Calculations on a (110) slab of cubic LaRh4Sr in F-43m, cubic (outermost layer SrLaRh2, subsurface 2 Rh) with r²SCAN yield an E_vac − EF of 2.74 eV. Calculations on a Cl dopant on an O site (Cl(O)) in monoclinic Bi10Mo3O24 in C2, monoclinic (4c position, (x, y, z) = (0.18, 0.14, 0.84), growth chemical potentials minimizing the defect's E_form) with r²SCAN with HSE06 band edges (remark: further charges may be stable) yield a defect formation energy at the valence band maximum (q = +1) of -0.61 eV and a defect formation energy at the valence band maximum (q = 0) of 1.92 eV. Calculations on the H interstitial (H(i)) in orthorhombic BLa3N2O3 in Pnma, orthorhombic with HSE06 yield a (-1/+1) transition level above the valence band of 2.03 eV and a (-1/+1) transition level below the conduction band of 0.12 eV. With r²SCAN with HSE06 band edges, we obtain for the H interstitial (H(i)) in orthorhombic LaO3Rh in Pnma, orthorhombic an E_ZPL (hole capture, initial charge 0) of 1.76 eV, a relaxation energy for hole capture in charge state 0 of 0.63 eV, an Eem (radiative h⁺ capture, initial charge 0) of 1.13 eV and a full width at half maximum of the emission band at 300 K for hole capture at charge 0 of 0.47 eV. Calculations on the Cu interstitial (Cu(i)) in hexagonal MoO3 in P6_3/m, hexagonal (chemical potentials set by the host's decomposition products) with r²SCAN with HSE06 band edges (remark: further charges may be stable) yield a defect formation energy at the valence band maximum (q = +3) of -2.99 eV, a defect formation energy at the valence band maximum (q = +2) of -2.77 eV, a defect formation energy at the valence band maximum (q = +1) of -1.35 eV and a defect formation energy at the valence band maximum (q = 0) of 2.02 eV. With r²SCAN+rVV10 with HSE06 band edges, we obtain for a Li dopant on a Mg site (Li(Mg)) in orthorhombic ordered MgTe0.75S0.25 in Pmn2_1, orthorhombic (at (0.23, 0.68, 0.0) on the 4b Wyckoff position) (remark: further charges may be stable) a number of unpaired electrons in the 0 charge state of 1 and a number of unpaired electrons in the -1 charge state of 0.00. Calculations on a Sb dopant on a Ge site (Sb(Ge)) in stannite Ag2CdGeSe4 with r²SCAN+rVV10 with HSE06 band edges yield a number of unpaired electrons in the +1 charge state of 0.00 and a number of unpaired electrons in the 0 charge state of 1. With r²SCAN with HSE06 band edges, we obtain for Dy replacing Ag in Ag2 Mg1 S4 Si1 in #82 (site 2c at 0 0.5 0.25, in the growth that favours it most) (remark: further charges may be stable) a defect formation energy at the valence band maximum (q = +2) of -0.06 eV, a defect formation energy at the valence band maximum (q = +1) of 1.89 eV and a defect formation energy at the valence band maximum (q = 0) of 4.43 eV.